First-principles data

Task: estimate the RPBE on r²SCAN geometries result for vacancy-mediated migration of La in cubic CHf (space group #225) (on Hf's site, paired with a vacancy of Hf, rich limits set by the pure elements or spontaneous vacancies, ignoring other compounds) (remark: the same calculation in r2SCAN missed its lab check; an upper bound; a lower path may be missing; diffusion in real samples may be far faster).
Answer: activation energy of diffusion with equilibrium vacancies (Hf-rich) 9.74 eV and activation energy of diffusion with equilibrium vacancies (C-rich) 8.62 eV

Task: estimate the LAK ΔSCF on r²SCAN geometries result for a Hf atom (bonded to 6 O at 2.02 to 2.71 Å and 1 N at 2.14 Å; bonded to the added N; 3.0 Å into the orthorhombic Hf0.5Zr0.5O2 from the electrode's outer plane that the polarization points away from) at N on O's site (1.3 Å outside the electrode's outer plane that the polarization points away from) in a stack of W(001)/orthorhombic Hf0.5Zr0.5O2/W(001) stack with 6.0 extra O atoms per nm² (remark: atoms' shifts narrowly missed their lab check; one small model of the interface; the stack has a lower, rebuilt form; the oxide's binding energies are probably too high).
Answer: difference of the Hf 4f binding energy from that of gaseous HfF4 (the solid's counted from the Fermi level, and the gas's from the vacuum level) -8.81 eV

Q: What does HISS give for a Ta-on-Ga substitution (Ta_Ga) in CuAu-I ordered As2GaIn (net spin 0 μB at charge +2 and 1 μB at charge +1) (remark: this method missed its lab check)?
A: The transition level above valence band (+2/+1) is 0.10 eV and the transition level below conduction band (+2/+1) is 0.84 eV.

Q: What does ωB97X-D3(BJ) give for the gas-phase Mo(N(CH3)2)4/SiH2Cl2 silylation transition state leading to Mo(N(CH3)2)3(SiHCl2) + HN(CH3)2 (singlet path, step 2 of 2)?
A: The Mo-N distance (bond that the reaction breaks) is 2.15 Å, the Mo-N Mayer bond order (bond that the reaction breaks) is 0.51, the H-Si distance (bond that the reaction breaks) is 2.26 Å, the H-Si Mayer bond order (bond that the reaction breaks) is 0.44, the Mo-Si distance (bond that the reaction forms) is 3.91 Å and the Mo-Si Mayer bond order (bond that the reaction forms) is 0.10.

Task: estimate the rev-vdW-DF2//r²SCAN+rVV10 result for NH2 on GaAs(100)(2×2) terminated by As dimers carrying one H per dimer (coverage 0.78 per nm², reacted: NH3 (with H from the surface, unbound)) (remark: not checked against measurements; other products may be lower).
Answer: reactive adsorption energy from the gas (negative if exothermic) -2.18 eV

Q: What does optB88-vdW//rev-vdW-DF2 give for the reaction Ru(chd)(CO)3* → Ru(cyclo[CH2CHCHCHCHCH])(CO)3* + H* on Al-terminated RuAl(100) precovered with 14.9 Al per nm² (1.61 nm² cell, chd: 1,3-cyclohexadiene) (remark: the same calculation in rev-vdW-DF2 missed its lab check on clean surfaces' barriers; the layer is metastable)?
A: The energy of the transition state relative to the gas-phase reactant is 0.40 eV.

Task: estimate the DFT-PBEsol result for an isolated Ta adatom on Pt(100) (remark: the same calculation in r2SCAN+rVV10 missed its lab check on barriers; the adatom is metastable, as it's lower once it enters or rearranges the surface).
Answer: hopping diffusion barrier in the easiest direction 2.087 eV and barrier for exchange with a surface atom 0.266 eV

Task: estimate the DFT-PBEsol result for interstitial Na diffusion in zincblende GaSb (space group #216) (path: the lowest for long-range travel, charge +1) (remark: not checked against measurements).
Answer: lowest principal value of the saddle's elastic dipole less the ground state's orientation average (positive if it expands the crystal) -2.2 eV, middle principal value of the saddle's elastic dipole less the ground state's orientation average (positive if it expands the crystal) 3.8 eV and highest principal value of the saddle's elastic dipole less the ground state's orientation average (positive if it expands the crystal) 3.8 eV

Q: What does B2GP-PLYP-D3(BJ)//ωB97X-D3(BJ) give for gaseous MgCp(NHtBu) (name: (tert-butylamido)(cyclopentadienyl)magnesium) (remark: not checked against measurements; the ion is at best metastable)?
A: The adiabatic electron affinity is -0.08 eV and the anion vertical detachment energy is 0.52 eV.

Task: estimate the hybrid DFT (HSE06) result for O on N's site next to interstitial H in wurtzite GaN (space group P63mc) (net spin 0 μB at charge +2 and 1 μB at charge +1, in a metastable form at charge +2) (remark: one charge is never the lowest (negative U); the pair isn't bound at some charges; from an extrapolated curve; such values missed their lab check).
Answer: relaxation energy (charge +1, from the geometry of charge +2) 0.85 eV and Huang Rhys factor (charge +1, from the geometry of charge +2) 30

Task: estimate the HSE06 ΔSCF on r²SCAN+rVV10 geometries result for a C atom (in C2H3O2, which has no bond to the surface; bonded to 3 H and C) of reacted acetic acid (split into C2H3O2 (with no bond to the surface) and H (on N)) on AlN(10-10) with one NH2 on each surface Al atom and one H on each surface N atom (coverage 1.08 per nm²) (remark: its lab check passed, but had no case like this; other products may be lower).
Answer: core-level C 1s binding energy (from the vacuum level of the adsorbate-free surface, calibrated to one measured line) 289.19 eV

Q: What does LAK with a full core hole on r²SCAN geometries give for a hydroxyl's O at interstitial H (charge +1) in amorphous In-Ga-Zn oxide (In:Ga:Zn = 2:3:1) (remark: such values missed their lab check; a learned potential made the glass; some sites aren't minima in HSE06; some sites include a lasting rearrangement of the glass)?
A: The centroid of the O K-edge absorption (over 528 to 548 eV, with 1 eV broadening, calibrated to ZnO's measured peak, highest of 34 sites) is 540.17 eV, the scatter (1σ) of the centroid of the O K-edge absorption (over 34 sites) is 0.37 eV, the centroid of the O K-edge absorption (over 528 to 548 eV, with 1 eV broadening, calibrated to ZnO's measured peak, mean over the 4 sites where it's bonded to 2 Ga) is 539.52 eV, the centroid of the O K-edge absorption (over 528 to 548 eV, with 1 eV broadening, calibrated to ZnO's measured peak, mean over the 3 sites where it's bonded to 2 In and 1 Zn) is 539.51 eV, the centroid of the O K-edge absorption (over 528 to 548 eV, with 1 eV broadening, calibrated to ZnO's measured peak, mean over the 6 sites where it's bonded to 3 In) is 539.14 eV and the centroid of the O K-edge absorption (over 528 to 548 eV, with 1 eV broadening, calibrated to ZnO's measured peak, mean over the 9 sites where it's bonded to 1 In and 1 Ga) is 539.49 eV.

Q: What does DFT (LDA) give for HfO2:(Y,W) in the polar Pca2₁ phase, on 6.25% and 3.12% of cation sites respectively (stress-free, one quasi-random Hf29Y2WO64 cell, single domain, axis 1 the long one and 3 along the polarization as counted from fluorite) (remark: not checked against measurements)?
A: The piezoelectric constant e33 is -1.50 C/m², the piezoelectric constant e31 is -1.36 C/m², the piezoelectric constant e32 is -1.38 C/m², the piezoelectric constant e15 is -0.15 C/m² and the piezoelectric constant e24 is 0.73 C/m².

Task: estimate the harmonic transition-state theory on rev-vdW-DF2 result for the reaction WH2Cp2* + O* → WH2(cyclo[CCHCHCHCH])(Cp)* + OH* on W(110) (remark: this method missed its lab check on barriers; an adsorbate's ring lies on the surface, and has nearly left its metal).
Answer: log10 of the forward rate constant in s⁻¹ (200 °C, per site at unit coverages) -2.2, log10 of the forward rate constant in s⁻¹ (300 °C, per site at unit coverages) 0.5, log10 of the forward rate constant in s⁻¹ (400 °C, per site at unit coverages) 2.4 and log10 of the backward rate constant in s⁻¹ (300 °C, per site at unit coverages) 4.6

Q: What does DFT (r2SCAN) give for a Zn atom (bonded to 4 O; 2.85 Å from the defect) at interstitial H (charge -1; as a hydroxyl; nearest metals In at 2.2 Å, Zn at 2.3 Å, Zn at 2.3 Å, Zn at 2.5 Å and Zn at 2.8 Å) in amorphous In-Zn oxide (In:Zn = 1:1) (remark: such values missed their lab check; a learned potential made the glass; it may ionize in a larger cell; metals trap two of the electrons, and in HSE06 such forms are almost never as stable as charge +1)?
A: The quadrupole coupling C_Q of ⁶⁷Zn is 21.2 MHz and the field-gradient asymmetry η is 0.16.

Task: estimate the optB88-vdW//rev-vdW-DF2 result for the reaction SiH3N(CH3)2* → SiH2N(CH3)2* + H* on Si-terminated NbSi2(10-12) precovered with 13.7 Si per nm² (1.53 nm² cell) (remark: the same calculation in rev-vdW-DF2 missed its lab check on clean surfaces' barriers; the layer has a lower arrangement that the search missed; the barrier may be too high, as the path starts above the reactants' lowest state).
Answer: energy of the transition state relative to the gas-phase reactant -0.02 eV

Q: What does HSE06 ΔSCF on r²SCAN+rVV10 geometries give for an O atom (in H3O2Si; bonded to O and Si) of the adsorbed product of the step O-SiH3* + H2O2 → O-SiH2(OOH)* + H2 (earlier: SiH3(NiPr2) binds at O-H and loses NiPr2 as HNiPr2) on α-cristobalite SiO2(101) with 4.9 single silanols per nm² (coverage 0.61 per nm²) (remark: its lab check passed, but had no case like this; the product may have lower forms; less sure, as electrons probably drifted into a level that the hole pulls down)?
A: The core-level O 1s binding energy (from the vacuum level of the adsorbate-free surface, calibrated to one measured line) is 539.21 eV and the core-level O 1s binding-energy shift (relative to the substrate's own line) is 1.26 eV.

Q: What does HSE06 ΔSCF on r²SCAN+rVV10 geometries give for an O atom (bonded to H and C, and to Si of the surface) of intact adsorbed iPrOH on adsorbate-free (100) surface of Si0.5Ge0.5 with p(2×2)-ordered tilted dimers (coverage 0.82 per nm²) (remark: one random arrangement of the alloy)?
A: The core-level O 1s binding energy (from the vacuum level of the adsorbate-free surface, calibrated to one measured line) is 539.29 eV.

Task: estimate the r²SCAN+rVV10 result for the etch step *Zr + *OH + HF(g) + NH3(g) → *Zr-F + H2O(g) + NH3(g) (HF turning OH into H2O, with NH3 as the proton's relay) on hydroxylated m-ZrO2(001) with 7.5 bridging OH per nm² (1.07 nm² cell) (remark: not checked against measurements; a better way to the gas may need less; the product is barely a minimum).
Answer: desorption energy of both gaseous products 1.94 eV

Q: What does DFT (r2SCAN) give for a Zn substitutional neighboring an In substitutional (Zn_Si–In_Si) in diamond cubic Si (space group #227) (in its lowest form at each charge)?
A: The relaxation volume (charge 0) is 12.8 Å³, the slope of the formation energy with tensile biaxial strain in the (001) plane (charge 0, minimum over orientations) is -124 meV/%, the slope of the formation energy with tensile biaxial strain in the (001) plane (charge 0, maximum over orientations) is -85 meV/%, the slope of the formation energy with tensile strain under uniaxial stress along [110] (charge 0, minimum over orientations) is -130 meV/% and the slope of the formation energy with tensile strain under uniaxial stress along [110] (charge 0, maximum over orientations) is 14 meV/%.

Q: What does G0W0@ωB97X-D3(BJ)//ωB97X-D3(BJ) give for gaseous Mo(NtBu)2(NH2) (name: amidobis(tert-butylimido)molybdenum) (remark: not checked against measurements)?
A: The binding energy of occupied level 13 (counted from the highest, with levels of like energy grouped) is 13.7 eV, the binding energy of occupied level 14 (counted from the highest, with levels of like energy grouped) is 13.8 eV, the binding energy of occupied level 15 (counted from the highest, with levels of like energy grouped) is 15.0 eV, the binding energy of occupied level 16 (counted from the highest, with levels of like energy grouped) is 15.3 eV, the binding energy of occupied level 17 (counted from the highest, with levels of like energy grouped) is 16.2 eV and the binding energy of occupied level 18 (counted from the highest, with levels of like energy grouped) is 17.5 eV.

Q: What does hybrid DFT (HSE06) give for a Pb-on-Zn substitution (Pb_Zn) in zincite (OZn) (in its lowest form at each charge) (remark: not checked against measurements)?
A: The transition level above valence band (+2/+1) is 1.06 eV, the pressure coefficient of the transition level's height above the valence band (+2/+1) is -8 meV/GPa and the pressure coefficient of the transition level's depth below the conduction band (+2/+1) is 25 meV/GPa.

Task: estimate the hybrid DFT (HSE06) result for a Sr-on-Hf substitution (Sr_Hf) in HfO4Zr (space group #7) (net spin 2 μB at charge +2 and 1 μB at charge +1) (remark: the same atoms are lower as another defect; such energies were too low in their lab check).
Answer: vertical emission energy if radiative (electron capture at charge +2) 3.49 eV

Q: What does DFT (r2SCAN) give for Pca21-phase HfO2 with lanthanum on 6.25% of its cation sites, 1.56% of its O sites vacant to compensate and a further 3.12% vacant without compensation (stress-free, one quasi-random Hf30La2O61 cell, uniform polarization reversal with the polar and spacer layers swapping roles) (remark: not checked against measurements; an electronic state is unsure)?
A: The energy of the reversed state relative to the start, with the dopants left in place is 29.0 meV per formula unit.

Q: What does PBEsol ΔSCF on r²SCAN+rVV10 geometries give for a C atom (bonded to H, 2 C and La; one of 15 alike) of intact adsorbed LaCp3 on pristine copper (111) substrate (coverage 1.14 per nm²) (remark: not checked against measurements; at best metastable, as a reacted form is lower)?
A: The core-level C 1s binding-energy shift (relative to C bonded to H, 2 C and La in gaseous LaCp3, after adding the adsorbate-free surface's work function) is -1.30 eV.

Task: estimate the hybrid DFT (HSE06) result for H_i at the SiO2/Al0.25Ga0.75N interface for both polarities of Al0.25Ga0.75N (2.6 Å into the Al0.25Ga0.75N from interface 2, the N face, (000-1), of Al0.25Ga0.75N against SiO2, bonded to 1 N at charge +1, bonded to 3 Al at charge -1) (remark: one site in one model; the H stays a proton, with its electrons on the stack's own atoms; its depth differs with its charge; this method missed its lab check).
Answer: effective correlation energy U (charge 0) -1.40 eV

Q: What does DFT (r2SCAN) give for an In atom (bonded to 6 O; 3.81 Å from the defect) at an O vacancy holding two H (charge 0; as two H on metals; the missing O was bonded to 2 In and 2 Ga; nearest metals In at 1.9 Å, Ga at 2.1 Å, In at 2.1 Å, Ga at 2.9 Å and Ga at 3.4 Å) in amorphous In-Ga-O with In:Ga = 2:1 (remark: not checked against measurements; a learned potential made the glass; includes a lasting rearrangement of the glass; with the core hole its sign may differ)?
A: The initial-state In 1s binding-energy shift (relative to its element's mean in the defect-free film) is 0.00 eV and the initial-state In 1s binding-energy shift (relative to the same atom without the defect) is -0.24 eV.

Task: estimate the HSE06 ΔSCF on r²SCAN geometries result for the nearest metal to an H on metal at an O vacancy holding two H (charge 0) in amorphous In-Ga-Zn-O (In:Ga:Zn = 1:1:4) (remark: not checked against measurements; a learned potential made the glass; some sites include a lasting rearrangement of the glass).
Answer: core-level Zn 2p binding-energy shift (relative to its element's mean in the defect-free film, highest of 7 sites where that is Zn) 0.48 eV and scatter (1σ) of the core-level Zn 2p binding-energy shift (over 7 sites where that is Zn) 0.25 eV

Q: What does DFT (r2SCAN) give for an O atom (bonded to 3 Ga; 3.16 Å from the defect) at an O vacancy holding one H (charge +1; as H on metal; the missing O was bonded to 4 Ga; nearest metals Ga at 1.9 Å, Ga at 2.2 Å, Ga at 2.3 Å, Ga at 2.5 Å and Ga at 3.3 Å) in amorphous In-Ga-O with In:Ga = 1:5 (remark: not checked against measurements; a learned potential made the glass; without the cell's charged background, about 0.2 eV higher per unit of positive charge; with the core hole its sign may differ)?
A: The initial-state O 1s binding-energy shift (relative to its element's mean in the defect-free film) is -0.32 eV and the initial-state O 1s binding-energy shift (relative to the same atom without the defect) is -0.10 eV.

Q: What does r²SCAN+rVV10 give for a free-standing (111) film of 5 cation layers cut from polar orthorhombic (Pca21) HfO2 (polar axis c, with 1 × (O replaced by N on the positive face and O replaced by F on the negative face) per 45 Å² cell) (remark: not checked against measurements)?
A: The magnitude of the shear surface stress along the cell's 7.11 Å edge is 0.27 N/m.

Task: estimate the DFT (r2SCAN) result for interstitial In near the interface of amorphous SiO2 on amorphous InGaZnO4 (model 2) (3.7 Å into the amorphous SiO2 from interface 2, bonded to 4 O at charge +3, bonded to 1 O at charge +1) (remark: one site in one model; a metastable level in HSE06; includes a wider rearrangement of the stack; not converged with the cell's size; the same calculation in HSE06 missed its lab check).
Answer: transition level above valence band of amorphous InGaZnO4 (+2/+1) 1.13 eV

Q: What does PBE0-D3(BJ)/SMD//B3LYP-D4 give for the Si-N cleavage reaction in the SiN_x wet etch by aqueous HF (model cluster SiF3-N(SiH3)2) (1 further explicit water, etchant at 1 mol/L, associative path) (remark: this method missed its lab check)?
A: The Gibbs energy of the third intermediate relative to the separated reactants (adduct, 25 °C) is -3.4 kJ/mol and the Gibbs energy of the product complex relative to the separated reactants (25 °C) is -26.1 kJ/mol.